| Compound | Symmetry | Case | expt. | Functional | Remark | Result |
|---|---|---|---|---|---|---|
| the aqueous cleavage of the Y-O bond of YCl2(H2O)-OY(OH)2(H2O) (a cluster model of Y2O3) by F⁻ | - | 3 further explicit waters, etchant at 1 mol/L, a path on which the metal first binds the new group | - | ωB97M-V/C-PCM//B3LYP-D4 | this method missed its lab check; the metal has fewer neighbors than in many solids, so may react far more easily than its film; the metal may hold too few waters; ωB97M-V's barriers on metals are below measured ones; forms with a further bridge, which can be much lower, were left out | Gibbs energy barrier at 25 °C (largest rise from the reactants or any minimum reached first) 70.2 kJ/mol; log10 of the Eyring rate per bond in s⁻¹ (25 °C, 1 mol/L of etchant) 0.5 |
| a free-standing (-101) film of 8 cation layers cut from monoclinic (P21/c) ZrO2 | - | at -3% biaxial strain, bare | - | r2SCAN+rVV10 | not checked against measurements | mean bond length in cation layer 1 (counted from the surface, mean of both faces) 2.083 Å; mean bond length in cation layer 2 (counted from the surface, mean of both faces) 2.132 Å; mean bond length in cation layer 3 (counted from the surface, mean of both faces) 2.132 Å; mean bond length in cation layer 4 (counted from the surface, mean of both faces) 2.129 Å |
| beta-silicon nitride | - | Sb_{N} center, N site surrounded by 3 Si atoms averaging 1.74 Å away, m_tot(q = -1) = 1 μB, m_tot(q = -2) = 0 μB, q = -2 not in its ground-state configuration | - | DD-r2SCAN | it has rearranged away from the named sites; one charge is never the lowest (negative U); such values missed their lab check | relaxation energy (charge -1, from the geometry of charge -2) 1.70 eV; Huang Rhys factor (charge -1, from the geometry of charge -2) 30; effective phonon energy (charge -1, along the -1/-2 configuration coordinate) 53 meV; relaxation energy (charge -2, from the geometry of charge -1) 1.49 eV; Huang Rhys factor (charge -2, from the geometry of charge -1) 23; effective phonon energy (charge -2, along the -1/-2 configuration coordinate) 61 meV |
| GaP | P63mc | I2 stacking fault on (0001), repeated every 51 Å | - | TASK on r2SCAN geometries | not checked against measurements; a shift away from the gap comes only from the repetition | theoretical band gap narrowing 0.013 eV; valence band edge relative to the perfect crystal's -0.007 eV; conduction band edge relative to the perfect crystal's -0.020 eV |
| Ge4Se3S | P-1 | interstitial C, an ordered alloy | - | HSE06 | - | distance from the C atom to its nearest neighbour, S (charge +2) 1.79 Å; distance from the C atom to its nearest neighbour, S (charge 0) 1.78 Å; distance from the C atom to its nearest neighbour, S (charge -2) 1.76 Å |
| MoC | P-6m2 | Al on Mo's site, rich limits set by the pure elements or spontaneous vacancies, ignoring other compounds | - | PBEsol on r2SCAN geometries | not checked against measurements | solution energy (Mo-rich, Al from bulk Al) 2.90 eV; solution energy (C-rich, Al from bulk Al) 2.45 eV |
| diamond cubic Si | Fd-3m | interstitial N, neutral, 1 unpaired electron | - | r²SCAN | - | distance from N to Si (the nearest Si) 1.72 Å; stretching force constant between N and Si (the nearest Si) 20.0 eV/Å²; distance from N to Si (the 2nd to 3rd nearest Si) 1.77 Å; stretching force constant between N and Si (the 2nd to 3rd nearest Si) 13.7 eV/Å² |
| N2H4(ads) → 2 NH2(ads) on Mo(110) with 8.0 preadsorbed O atoms per nm² | - | A = 1.12 nm² | - | harmonic transition-state theory on rev-vdW-DF2 | this method missed its lab check on clean surfaces' barriers; any barrier to entering the layer is left out | log10 of the reaction probability per collision from the gas (300 °C, if the layer doesn't block it) 0.0 |
| bare (100) face of TiN | - | MoO2Cl2 adsorbed on a full inhibitor layer of 1,3-dimethylimidazol-2-ylidene (bound by IMe → C5H7N2* + ½ H2; 3.4 per nm²), slab cell with a surface area of 1.78 nm² | - | transition-state theory on r2SCAN+rVV10 | not checked against measurements; its electronic state is in doubt; with estimated vibrations | Arrhenius activation energy of molecular desorption (400 °C) 3.65 eV; log10 of the prefactor of molecular desorption in s⁻¹ (400 °C) 19.1; log10 of the rate constant of molecular desorption in s⁻¹ (250 °C) -16.0; log10 of the rate constant of molecular desorption in s⁻¹ (400 °C) -8.2; log10 of the rate constant of molecular desorption in s⁻¹ (550 °C) -3.2 |
| diamond-cubic germanium | Fd-3m, #227 | Sn_{Ge} center, charge state q = 0 | - | r2SCAN + T-matrix | not checked against measurements | resonant phonon-scattering frequency 1.9 THz |
| TaC | Fm-3m | H trapped at a vacancy of C, H next to 6 Ta | - | RPBE on rescaled r2SCAN geometries | not checked against measurements | binding energy of interstitial H to the vacancy (positive if they attract, without zero-point energy) 1.98 eV; binding energy of interstitial H to the vacancy (positive if they attract, with zero-point energy from r2SCAN) 2.16 eV |
| Rh atom inserted into amorphous ZrB2 | - | inserted into the largest voids, then relaxed, average over sites | - | r²SCAN | this method missed its lab check; a learned potential made the glass; other atoms move most in some hops; single hops understate the barrier to diffusion | barrier of the easiest single hop 2.16 eV; solution energy at the easiest hop's saddle (against bulk Rh) 1.39 eV |
| intermediate in the aqueous oxidation of the Si-Ge bond of SiH(GeH3)2-GeH3 (a cluster model of SiGe) by peracetic acid | - | 3 further explicit waters, etchant at 1 mol/L, multistep oxidation; at this point: adduct | - | ωB97M-V/SMD//B3LYP-D4 | - | Si-Ge Wiberg bond order (bond to the leaving group) 0.96; intrinsic atomic orbital charge on the central Si 0.39 e; intrinsic atomic orbital charge on the leaving Ge 0.20 e; Si-O Wiberg bond order (new bond) 0.28 |
| TiO2/HfO2 superlattice (rutile phase, (100) stacking) | - | layers alternately 2 and 2 cation planes thick, stress-free, Pc space group | - | HSE06 on r2SCAN+rVV10 geometries | not checked against measurements | theoretical band gap 3.94 eV |
| RuAl | Pm-3m | Mg on Al's site at the antiphase boundary on (112), with a shift of 1/2[11-1], after sliding sideways from the ideal structure | - | r²SCAN | - | Bader charge of Mg (on the site nearest the fault plane) 1.59 e; distance from Mg to its nearest atom (on the site nearest the fault plane) 2.583 Å; Bader charge of Mg (far from the fault) 1.60 e; distance from Mg to its nearest atom (far from the fault) 2.629 Å; relaxation volume (far from the fault) 3.0 Å³ |
| surface of amorphous InGaZnO4, initially clean, on which O atoms at an areal density of 3.4 nm⁻² have each been replaced with 2 Cl | - | A = 1.16 nm² per surface cell | - | r2SCAN+rVV10 | a rebuilt layer, which a real surface needn't reach; one patch of a glass that a learned potential made | mean Bader charge before the modification (surface Ga bonded to 1 Cl of the added atoms) 1.90 e; mean Bader charge after the modification (surface Ga bonded to 1 Cl of the added atoms) 1.86 e; mean length of the intact back bonds to O before the modification (surface Ga bonded to 1 Cl of the added atoms) 1.884 Å; mean length of the intact back bonds to O after the modification (surface Ga bonded to 1 Cl of the added atoms) 1.851 Å |
| amorphous phase of Hf2Si2O5N2 | - | reaction Hf-N + NH3 → Hf-NH2 + H-N of one molecule with one Hf-N bond, one typical bond, r = 2.33 Å, θ(Hf–N–X) = 90°/101°/114°, nearest neighbors of attacked Hf: 6 O and 1 N, of leaving N: 1 Si and 3 Hf | - | r2SCAN+rVV10 | this method missed its lab check on reaction energies; a learned potential made the glass; other bonds change too; the search is unsure in glasses with a metal; includes a lasting rearrangement of the glass | free energy of reaction (each gas at 1 bar, 25 °C) 0.80 eV; free energy of reaction (each gas at 1 bar, 400 °C) 1.47 eV; free energy of reaction (each gas at 1 bar, 900 °C) 2.33 eV |
| baddeleyite-type hafnium oxide | - | Sc_{Hf} center, dopant-favourable growth limit, (Δμ_Sc, Δμ_Hf) = (-8.01, -9.21) eV with respect to the elements | - | r2SCAN with HSE06 band edges + a polaron self-interaction correction | not checked against measurements | formation energy with Fermi level at valence band top (charge 0) 1.67 eV |
| amorphous In-Ga-Zn oxide (In:Ga:Zn = 4:2:3) | - | 12 O atoms (those within 4 Å of the defect) at interstitial H (charge -1; as H on metal; nearest metals In at 1.9 Å, In at 2.1 Å, In at 3.0 Å, Zn at 3.3 Å and Ga at 3.6 Å) | - | r²SCAN | not checked against measurements; a learned potential made the glass; usually not the lowest form at this charge; without the cell's charged background, about 0.2 eV higher per unit of positive charge | mean initial-state O 1s binding-energy shift (relative to the same atoms without the defect) -0.11 eV |
| hexagonal vanadium nitride | P-6m2, #187 | - | VN (Fm-3m): formation enthalpy = -217.2 kJ/mol (298 K) | RPBE on rescaled r2SCAN geometries | - | formation energy -0.97 eV/atom |
| perovskite phase of SrHfO3 | - | (111) epilayer with -2% biaxial strain, sp. gr. P21/c | - | DD-PBE0 on r2SCAN+rVV10 geometries | not checked against measurements | theoretical band gap 6.38 eV |
| amorphous In-Ga-Zn oxide (In:Ga:Zn = 1:1:2) | - | Ga atom (with a share of the trapped electrons; neighbours O at 1.86, 1.92 and 1.95 Å; nearest metal Zn at 2.41 Å; 3.28 Å from the defect) at interstitial H (charge -1; as a hydroxyl; nearest metals Zn at 2.3 Å, Zn at 2.3 Å, Ga at 2.5 Å, Ga at 2.8 Å and In at 3.0 Å) | - | LAK on r2SCAN geometries | such values missed their lab check; a learned potential made the glass; metals trap two of the electrons, and in HSE06 such forms are almost never as stable as charge +1 | quadrupole coupling C_Q of ⁷¹Ga -23.5 MHz; field-gradient asymmetry η 0.37 |
| alpha-quartz SiO2 | P3221 | Os on Si's site, charge +1, spin 1/2, about C2 symmetry, nucleus: Si with 4 O at 1.59 to 1.67 Å, 3.15 Å from the atom with the most spin, mean of 2 alike | - | HSE06 | the isotropic part lacks core polarization | principal ²⁹Si hyperfine value (smallest in size) -10.6 MHz; principal ²⁹Si hyperfine value (middle in size) -10.8 MHz; principal ²⁹Si hyperfine value (largest in size) -15.3 MHz |
| AlCl2I adsorbed on Al-terminated Al3Ti(110) | - | - | - | RPBE//rev-vdW-DF2 | the same calculation in rev-vdW-DF2 missed its lab check on binding energies | harmonic free energy of adsorption at 10 Pa (200 °C) 0.08 eV; harmonic free energy of adsorption at 10 Pa (300 °C) 0.35 eV; harmonic free energy of adsorption at 10 Pa (400 °C) 0.61 eV |